{"compound": "Rb3RhCl5F", "space_group": "Cm", "method": "rev-vdW-DF2", "remark": "doubtful: it includes the strain energy of another functional's geometry", "Rb3RhCl6–Rb3RhF6 mixing energy (P-3m1 endmembers as reference) [meV per atom]": 5.871}